metastable Al-terminated θ-CuAl₂(001)/Ta-terminated WC-type TaN(0001) coincidence interface with Cl substituting for Cu, one solute atom per 1.08 nm², with TaN strained 0.1% and -3.7% to fit a 3:15 surface-cell match at 15° rotation by DFT (r2SCAN) (remark: not checked against measurements; an idealized interface, with no sites tried inside the TaN; the clean interface may be only metastable; may depend strongly on the coverage; the fracture surfaces are metastable; the host has moments that may be an artifact; the conductor would break within itself first) => free-surface segregation energy from its most stable form, off the lattice sites beside an empty Cu site, in bulk CuAl2 (negative if bound) (solute on the CuAl2 fracture surface) -5.35 eV